Computed values

ZrRhNiCu (Pmmm) by WC → near-Fermi-level density of states (DOS, window half-width ≈ 0.2 eV) 0.316 states/eV per atom, Fermi-surface average of v_F 2.904 10⁵ m/s
In₂Al₄P₃As₃ (No. 156), (0001) in-plane biaxial strain of +2%, no out-of-plane cell relaxation by HSE06 (remark: without LO-TO splitting) → highest phonon wavenumber at q = 0 (without LO–TO splitting) 450 cm^-1
MoRu₂Si (No. 123) by PBEsol → c13 229.9 GPa, c33 424.7 GPa, c44 163.5 GPa, isotropically averaged Drude plasma energy 6.329 eV, free-carrier plasma energy in the ab plane 7.066 eV, Drude plasma energy ħω_p along the c axis 4.504 eV
RbLaSnBr6 (P312), +2% biaxial strain in the (11-20) plane, other dimensions held by HSE06 → computed lowest direct band-gap energy E_dir 4.343 eV
MoGeC₂ (No. 156) by r2SCAN+SOC → computed band gap 0.00 eV
CdBeSSe (No. 115) by PBEsol → elastic Debye temperature θ_D 303.1 K
Ge₃S₅Se (No. 8) by PET-MAD-S 1.6+D3(BJ) (machine-learned potential) (remark: without LO-TO splitting) → highest phonon wavenumber at q = 0 (without LO–TO splitting) 392 cm^-1
Na2ZrSe3 (C2/m) by HLE16 → computed band gap 1.76 eV
Rb₃OI (No. 221) by r2SCAN → m_h* (harmonic average over directions) 1.169 m_0
K₂ScInCl₆ (No. 148) by r2SCAN → static dielectric constant κ 11.4
YAgTeSe (No. 35) by PET-MAD-S 1.6 (machine-learned potential) → formation energy from the elements -1.27 eV atom⁻¹
Pd₂Ag₃ (No. 12) by MACE-MPA-0 (machine-learned potential) → mean atomic volume 16.8 A^3/atom
Mg₂CuInSe₄ (No. 8) by SG4 (remark: doubtful: the gap is so narrow that the bands may be crossed or inverted) → computed band gap 0.04 eV
Rb₂Ag₂SeTe (No. 187), under biaxial strain of -1% in the (10-10) plane by PET-MAD-S 1.6 (machine-learned potential) → mean atomic volume 31.7 A^3/atom
La3AlC (Pm-3m) by TPSS → mean atomic volume 28.0 A^3/atom
chalcopyrite silver thiogallate (No. 122), -0.75% uniaxial deformation along [001] by WC → computed band gap 1.04 eV; vs measured: unstrained AgGaS2 (chalcopyrite, I-42d): band gap 2.64 eV
CaHfSb (No. 129) by optB88-vdW → formation energy from the elements -0.71 eV atom⁻¹
Cu₃AsTe₄ (No. 215), at a pressure of 0.5 GPa by PBEsol → near-Fermi-level density of states (DOS, window half-width ≈ 0.2 eV) 0.468 states/eV per atom
PtAgCu2 (Cmmm) by EAM (force field) (remark: doubtful: it relaxed to a cell whose proportions differ from the given one's by over 8%) → lowest ω_opt(Γ) (< 0 if imaginary) 29.54 cm^-1
CuCl₃ (No. 12) by MACE-MPA-0+D3(BJ) (machine-learned potential) → mean atomic volume 22.1 A^3/atom
In4NP3 (R3m), +2% biaxial strain in the (0001) plane by PET-OMAD-S (machine-learned potential) (remark: without LO-TO splitting) → highest phonon wavenumber at q = 0 (without LO–TO splitting) 499 cm^-1
Ba₂IrZnO₆ (No. 225), (001) in-plane biaxial strain of +2%, no out-of-plane cell relaxation by vdW-DF-cx (remark: not the ground state) → near-Fermi-level density of states (DOS, window half-width ≈ 0.2 eV) 0.400 states/eV per atom, spin polarization around the Fermi energy 33.27 %, maximum local spin moment 1.266 Bohr magnetons
ordered YSn₀.₂₅Ge₀.₇₅ (No. 8) by HSE06 → mean atomic volume 23.8 A^3/atom
Ba2MgS2Cl2 (I4/mmm) by HSE06 → computed lowest direct band-gap energy E_dir 3.932 eV